cubic zinc indium selenide [No. 227] / r²SCAN+rVV10 / binding energy of a hydrogen-like donor 5.0 meV / orbital radius of a hydrogen-like donor 98.1 Å / static permittivity that screens a point charge 14.6
orthorhombic sodium lanthanum titanate [No. 26] / r²SCAN / binding energy of a hydrogen-like donor 1.5 meV / orbital radius of a hydrogen-like donor 33.0 Å / static permittivity that screens a point charge 135.8
cubic Zn9B2N8 [No. 198] / r²SCAN / binding energy of a hydrogen-like donor 8.7 meV / orbital radius of a hydrogen-like donor 43.3 Å / static permittivity that screens a point charge 19.2
monoclinic BaSr3In2O6Cl2 [No. 4] / r²SCAN / binding energy of a hydrogen-like donor 34.84 meV / orbital radius of a hydrogen-like donor 13.5 Å / static permittivity that screens a point charge 15.4
orthorhombic MgCdHfS4 [No. 74] / r²SCAN+rVV10 / binding energy of a hydrogen-like donor 16.7 meV / orbital radius of a hydrogen-like donor 23.8 Å / static permittivity that screens a point charge 17.9
tetragonal Na2GaAlTe4 [No. 121] / r²SCAN+rVV10 / binding energy of a hydrogen-like donor 18.8 meV / orbital radius of a hydrogen-like donor 25.5 Å / static permittivity that screens a point charge 15.1
MgZnSe2 [Pna21] / r²SCAN+rVV10 / binding energy of a hydrogen-like donor 42.84 meV / orbital radius of a hydrogen-like donor 21.4 Å / static permittivity that screens a point charge 7.9
PbSn2O4 [P42/mbc] / r²SCAN / binding energy of a hydrogen-like donor 19.2 meV / orbital radius of a hydrogen-like donor 23.3 Å / static permittivity that screens a point charge 16.1
rhombohedral SrSnSe2 [No. 166] / r²SCAN+rVV10 / binding energy of a hydrogen-like donor 2.3 meV / orbital radius of a hydrogen-like donor 71.7 Å / static permittivity that screens a point charge 46.4
monoclinic BaSr7In4O12Cl4 [No. 8] / r²SCAN+rVV10 / binding energy of a hydrogen-like donor 39.19 meV / orbital radius of a hydrogen-like donor 12.8 Å / static permittivity that screens a point charge 14.5
orthorhombic Zn2InAsTe2 [No. 31] / r²SCAN+rVV10 / binding energy of a hydrogen-like donor 7.9 meV / orbital radius of a hydrogen-like donor 76.6 Å / static permittivity that screens a point charge 11.8
orthorhombic AcZrO2N [No. 33] / r²SCAN / binding energy of a hydrogen-like donor 9.5 meV / orbital radius of a hydrogen-like donor 16.2 Å / static permittivity that screens a point charge 46.2
rock salt magnesium monosulfide [No. 225] / r²SCAN+rVV10 / binding energy of a hydrogen-like donor 32.3 meV / orbital radius of a hydrogen-like donor 16.0 Å / static permittivity that screens a point charge 13.8
monoclinic YBiO4 [No. 13] / r²SCAN / binding energy of a hydrogen-like donor 12.2 meV / orbital radius of a hydrogen-like donor 24.4 Å / static permittivity that screens a point charge 24.1
Zn5In4As4Te5 [Imm2] / r²SCAN+rVV10 / binding energy of a hydrogen-like donor 6.1 meV / orbital radius of a hydrogen-like donor 95.4 Å
beta-gallium sesquioxide [No. 12] / r²SCAN / binding energy of a hydrogen-like donor 36.9 meV / orbital radius of a hydrogen-like donor 17.8 Å / static permittivity that screens a point charge 10.9
cubic Bi2ZnS4 [No. 227] / r²SCAN / binding energy of a hydrogen-like donor 4.4 meV / orbital radius of a hydrogen-like donor 69.7 Å / static permittivity that screens a point charge 23.4
triclinic HgZnGa3As3Se2 [No. 1] / r²SCAN+rVV10 / binding energy of a hydrogen-like donor 4.4 meV / orbital radius of a hydrogen-like donor 118.6 Å / static permittivity that screens a point charge 13.7
hexagonal ScIn3P4 [No. 186] / r²SCAN+rVV10 / binding energy of a hydrogen-like donor 137.4 meV / orbital radius of a hydrogen-like donor 4.3 Å / static permittivity that screens a point charge 12.1
Hg3Zn3Se4S2 [Fdd2] / r²SCAN+rVV10 / binding energy of a hydrogen-like donor 4.0 meV / orbital radius of a hydrogen-like donor 116.1 Å / static permittivity that screens a point charge 15.3
BaGa12O19 [P63mc] / r²SCAN / binding energy of a hydrogen-like donor 26.3 meV / orbital radius of a hydrogen-like donor 20.5 Å / static permittivity that screens a point charge 13.3
cubic Mg4Se3S [No. 221] / r²SCAN+rVV10 / binding energy of a hydrogen-like donor 16.0 meV / orbital radius of a hydrogen-like donor 24.5 Å / static permittivity that screens a point charge 18.2
rhombohedral MgAl10O16 [No. 160] / r²SCAN / binding energy of a hydrogen-like donor 106.0 meV / orbital radius of a hydrogen-like donor 8.1 Å / static permittivity that screens a point charge 8.4
rhombohedral GaSi3C3N [No. 160] / r²SCAN / binding energy of a hydrogen-like donor 49.7 meV / orbital radius of a hydrogen-like donor 14.5 Å / static permittivity that screens a point charge 9.9
orthorhombic Mg8Se2S5Cl2 [No. 71] / r²SCAN+rVV10 / binding energy of a hydrogen-like donor 48.9 meV / orbital radius of a hydrogen-like donor 11.6 Å / static permittivity that screens a point charge 12.6
trigonal Ac2O2Te [No. 164] / r²SCAN / binding energy of a hydrogen-like donor 33.4 meV / orbital radius of a hydrogen-like donor 14.7 Å / static permittivity that screens a point charge 14.6
orthorhombic Ba2ZnS3 [No. 62] / r²SCAN / binding energy of a hydrogen-like donor 62.3 meV / orbital radius of a hydrogen-like donor 9.4 Å
monoclinic hafnium germanate [No. 14] / r²SCAN / binding energy of a hydrogen-like donor 36.7 meV / orbital radius of a hydrogen-like donor 12.1 Å / static permittivity that screens a point charge 16.0
cubic Sr2TiGeO6 [No. 225] / r²SCAN / binding energy of a hydrogen-like donor 71.86 meV / orbital radius of a hydrogen-like donor 2.8 Å / static permittivity that screens a point charge 36.1